Calculated properties

fluorinated (0001)-oriented alpha-phase Al2O3, fluorine areal density 10.2×10¹⁴ cm⁻², reaction Al* + F* + Ga(NMe2)3(g) → Al(NMe2)* + GaF(NMe2)2(g) at a top Al atom (originally bonded to 3 F and 3 O), restructured surface, 1.37 nm² supercell | HSE06-D3(BJ)//r²SCAN+rVV10 (remark: not checked against measurements; the starting site has a lower form; the surface has many rebuilt forms, and lower ones may exist) | reaction energy of ligand uptake -0.76 eV
LaF3 (0001), reaction La* + F* + Al(CH3)3(g) → La(CH3)* + AlF(CH3)2(g) at a top La atom (originally bonded to 9 F), 1.33 nm² supercell | rev-vdW-DF2//r²SCAN+rVV10 (remark: not checked against measurements) | reaction energy of ligand uptake 0.86 eV
surface-fluorinated bixbyite In2O3(111) (F coverage: 3.4 atoms/nm²), reaction In* + F* + C2H6(g) → In(C2H5)* + HF(g) at a top In atom (originally bonded to 3 O and 3 F), 1.78 nm² supercell | ωB97M-V//r²SCAN+rVV10 (remark: not checked against measurements; a state may be metastable) | reaction energy of ligand uptake 2.00 eV
α-cristobalite SiO2(101) with 4.9 F per nm², reaction Si* + F* + HCOOH(g) → Si(HCOO)* + HF(g) at a top Si atom (originally bonded to 3 O and 1 F), 1.63 nm² cell | RPBE//r²SCAN+rVV10 (remark: not checked against measurements) | reaction energy of ligand uptake 0.70 eV
fluorinated β-Ga2O3(010), θ(F) = 11.6 nm⁻², reaction Ga* + THF(g) → Ga(THF)* at a top Ga atom (originally bonded to 3 F and 2 O), 1.37 nm² supercell | HSE06-D3(BJ)//r²SCAN+rVV10 (remark: not checked against measurements; the surface is metastable, as it has a lower form) | reaction energy of ligand uptake -1.72 eV
α-AlF3(01-12) at its fivefold site, reaction Al(HCOO)2* + F* + HCOOH(g) → Al(HCOO)3* + HF(g) at a top Al atom (originally bonded to 5 F), 1.92 nm² cell | rev-vdW-DF2//r²SCAN+rVV10 (remark: not checked against measurements; a state may be metastable) | reaction energy of ligand uptake 1.21 eV
m-HfO2(-111) fluorinated to 18.3 F per nm², reaction Hf* + F* + Hdmae(g) → Hf(dmae)* + HF(g) (dmae = 2-dimethylaminoethoxide) at a top Hf atom (originally bonded to already come out onto the surface, 6.3 Å from its site, and has 6 F), restructured surface, 1.31 nm² supercell | r²SCAN+rVV10 (remark: not checked against measurements; the surface has many rebuilt forms, and lower ones may exist; the surface is metastable, as it has a lower form) | reaction energy of ligand uptake -0.85 eV
fluorinated wurtzite ZnO(10-10) with 11.9 F/nm², reaction Zn* + NMe3(g) → Zn(NMe3)* at a top Zn atom (originally bonded to 4 F and 1 O), 1.34 nm² supercell | RPBE//r²SCAN+rVV10 (remark: not checked against measurements; a state may be metastable; the surface is metastable, as it has a lower form) | reaction energy of ligand uptake -0.14 eV
amorphous HfF4, reaction Hf* + F* + HCl(g) → HfCl* + HF(g) at a top Hf atom (originally bonded to 6 F), 1.39 nm² supercell | ωB97M-V//r²SCAN+rVV10 (remark: not checked against measurements; one site of one small amorphous model) | reaction energy of ligand uptake 0.17 eV
β-ZrF4(100) surface, reaction Zr* + THF(g) → Zr(THF)* at a top Zr atom (originally bonded to 6 F), 1.54 nm² supercell | rev-vdW-DF2//r²SCAN+rVV10 (remark: not checked against measurements) | reaction energy of ligand uptake -1.38 eV
bare m-ZrO2(-111) surface, reaction Zr(HCOO)3* + HCOOH(g) → Zr(HCOO)4* + H* (on O) at a top Zr atom (originally bonded to 6 O), 1.33 nm² supercell | RPBE//r²SCAN+rVV10 (remark: not checked against measurements; a state may be metastable) | reaction energy of ligand uptake -0.17 eV
fluorinated rutile SnO2(110), with 9.3 F per nm², reaction SnCl3* + F* + HCl(g) → SnCl4* + HF(g) at a top Sn atom (originally bonded to 5 O and 1 F), 1.29 nm² cell | RPBE//r²SCAN+rVV10 (remark: not checked against measurements; a state may be metastable; sensitive to the slab's thickness; the last uptake includes an O atom's return to its site) | reaction energy of ligand uptake 0.59 eV